DFT results

hexagonal molybdenum phosphide (112̄0) surface (P6̄m2), 4.8 Å thick film
functional: DFT (LDA)
average DOS within approximately ±0.2 eV of the Fermi level: 0.414 states/eV per atom

rocksalt lanthanum monotelluride (110) surface, 11.3 Å thick film
functional: DFT (r2SCAN)
remark: doubtful
average DOS within approximately ±0.2 eV of the Fermi level: 0.869 states/eV per atom

ordered Mg₀.₇₅Cd₀.₂₅, (0001)-oriented film, ca. 10 Å thick, outermost cadmium exchanged for palladium
functional: WC
remark: doubtful
average DOS within approximately ±0.2 eV of the Fermi level: 0.484 states/eV per atom

hcp rhenium (112̄0) surface (P6₃/mmc), 5.5 Å thick film
functional: DFT (LDA)
average DOS within approximately ±0.2 eV of the Fermi level: 1.003 states/eV per atom

cubic lutetium dihydride (111) surface, 11.6 Å thick film
functional: DFT (PBE)
average DOS within approximately ±0.2 eV of the Fermi level: 0.207 states/eV per atom

cubic LuReNiAl (F4̄3m)
functional: PBE+rVV10L
average DOS within approximately ±0.2 eV of the Fermi level: 0.796 states/eV per atom
average band velocity magnitude at EF: 4.007 10⁵ m/s

tetragonal HfNbO₄ (001) surface (I4₁/a), 10.4 Å thick film
functional: DFT (PBE)
average DOS within approximately ±0.2 eV of the Fermi level: 0.582 states/eV per atom

Ni2Cu5 (C2/m)
functional: DFT (PBEsol)
average DOS within approximately ±0.2 eV of the Fermi level: 0.519 states/eV per atom

metallic lithium, (110)-oriented film, ca. 11 Å thick, outermost lithium exchanged for magnesium
functional: DFT (PBEsol)
average DOS within approximately ±0.2 eV of the Fermi level: 0.541 states/eV per atom

Ni2GeSi (P21/m), (001) surface, 17.0 Å film
functional: DFT (PBE)
average DOS within approximately ±0.2 eV of the Fermi level: 0.348 states/eV per atom

hexagonal tantalum monocarbide (112̄0) surface (P6₃/mmc), 7.4 Å thick film
functional: DFT (PBEsol)
average DOS within approximately ±0.2 eV of the Fermi level: 0.553 states/eV per atom

hexagonal Ru₃Ga (P6₃/mmc)
functional: DFT (LDA)
average DOS within approximately ±0.2 eV of the Fermi level: 1.422 states/eV per atom